Computed values

In2Se3 in I41md by r2SCAN+rVV10 and r2SCAN → frequency of the most intense Raman mode 168 1/cm, percent of the area under the Raman spectrum due to the strongest band 58, scattering efficiency of the most intense Raman band 1800 ×10⁻⁹ per cm per sr, Raman efficiency summed over all modes 3100 ×10⁻⁹ per cm per sr, average electronic dielectric constant 5.26 [measured: In2Se3 (phase not stated): electronic permittivity 9.53]
AgSeF$_5$ in Cc, no. 9 by DFT (r2SCAN) → frequency of the most intense Raman mode 507 1/cm, percent of the area under the Raman spectrum due to the strongest band 26, scattering efficiency of the most intense Raman band 140 ×10⁻⁹ per cm per sr, Raman efficiency summed over all modes 540 ×10⁻⁹ per cm per sr, average electronic dielectric constant 2.64
Li$_2$ZnGeO$_4$ in Pmn2$_1$, no. 31 by DFT (r2SCAN) → frequency of the most intense Raman mode 739 1/cm, percent of the area under the Raman spectrum due to the strongest band 39, scattering efficiency of the most intense Raman band 83 ×10⁻⁹ per cm per sr, Raman efficiency summed over all modes 210 ×10⁻⁹ per cm per sr, average electronic dielectric constant 3.10
TmH2 in Fm-3m by DFT (r2SCAN) → frequency of the most intense Raman mode 1203 1/cm
ZnTiAs$_2$O$_6$ in Cm, no. 8 by DFT (r2SCAN) → frequency of the most intense Raman mode 809 1/cm, percent of the area under the Raman spectrum due to the strongest band 19, scattering efficiency of the most intense Raman band 180 ×10⁻⁹ per cm per sr, Raman efficiency summed over all modes 930 ×10⁻⁹ per cm per sr, average electronic dielectric constant 4.24
hexagonal Y(OH)3 in P63/m by DFT (r2SCAN) → frequency of the most intense Raman mode 3788 1/cm, percent of the area under the Raman spectrum due to the strongest band 44, scattering efficiency of the most intense Raman band 160 ×10⁻⁹ per cm per sr, Raman efficiency summed over all modes 360 ×10⁻⁹ per cm per sr, average electronic dielectric constant 3.13
HfTiO$_4$ in I4$_1$/a, no. 88 by DFT (r2SCAN) → frequency of the most intense Raman mode 786 1/cm, percent of the area under the Raman spectrum due to the strongest band 23, scattering efficiency of the most intense Raman band 350 ×10⁻⁹ per cm per sr, Raman efficiency summed over all modes 1500 ×10⁻⁹ per cm per sr, average electronic dielectric constant 5.32
Al4SiC4 in P63mc by DFT (r2SCAN) → frequency of the most intense Raman mode 896 1/cm, percent of the area under the Raman spectrum due to the strongest band 36, scattering efficiency of the most intense Raman band 450 ×10⁻⁹ per cm per sr, Raman efficiency summed over all modes 1300 ×10⁻⁹ per cm per sr, average electronic dielectric constant 7.13
Cu$_3$TaTeSe$_2$S in Cm, no. 8 by DFT (r2SCAN) → frequency of the most intense Raman mode 222 1/cm, percent of the area under the Raman spectrum due to the strongest band 27, scattering efficiency of the most intense Raman band 1600 ×10⁻⁹ per cm per sr, Raman efficiency summed over all modes 5900 ×10⁻⁹ per cm per sr, average electronic dielectric constant 6.88
Ge$_3$SiO$_8$ in P3$_2$21, no. 154 by DFT (r2SCAN) → frequency of the most intense Raman mode 443 1/cm, percent of the area under the Raman spectrum due to the strongest band 63, scattering efficiency of the most intense Raman band 190 ×10⁻⁹ per cm per sr, Raman efficiency summed over all modes 300 ×10⁻⁹ per cm per sr, average electronic dielectric constant 2.79
CaMg$_2$Sb$_2$ in P$\bar{3}$m1, no. 164 by r2SCAN+rVV10 and r2SCAN → frequency of the most intense Raman mode 124 1/cm, percent of the area under the Raman spectrum due to the strongest band 44, scattering efficiency of the most intense Raman band 1600 ×10⁻⁹ per cm per sr, Raman efficiency summed over all modes 3700 ×10⁻⁹ per cm per sr, average electronic dielectric constant 8.91
alpha-SrTa$_2$O$_6$ by DFT (r2SCAN) → frequency of the most intense Raman mode 677 1/cm, percent of the area under the Raman spectrum due to the strongest band 25, scattering efficiency of the most intense Raman band 280 ×10⁻⁹ per cm per sr, Raman efficiency summed over all modes 1100 ×10⁻⁹ per cm per sr, average electronic dielectric constant 4.47